aqueous [Mn(C6H5O2)(H2O)4]⁺, octahedral, sextet, ligand bound by 1 phenolic O and 1 phenolic OH, protonated at coordinated phenolic O; ligand, in any protonation state: catecholate; B3LYP-D4/C-PCM with 12 explicit outer waters; mean Mn–OAr bond length 2.123 angstrom; mean bond length from Mn to the ligand's phenolic OH 2.246 Å; mean Mn–O(H2O) bond length 2.248 angstrom; no. of H-bonds donated to outer H₂O 9; count of accepted hydrogen bonds from outer-sphere water 6